Calculated properties

A neutral V_Ni center (next to 9 Ni and 2 P) in LaNi8P2 in C2/m (vs. pure elements, 33 atoms/cell) was studied in MACE-MPA-0 (machine-learned potential), where its E_f equals 1.2 eV.